Simulation summary

1. CuRbC₂ (space group P4₂/mmc), substitutional K on the Rb site, site fraction 1/8: r²SCAN calculated widest gap near the Fermi level 2.014 eV, calculated gap between filled and empty levels 2.014 eV
2. hexagonal CdZn2S2Se (space group P6_3mc), V_S^0 center (next to 4 Zn), 48-atom host supercell: PBEsol0 calculated widest gap near the Fermi level 2.565 eV, calculated gap between filled and empty levels 2.565 eV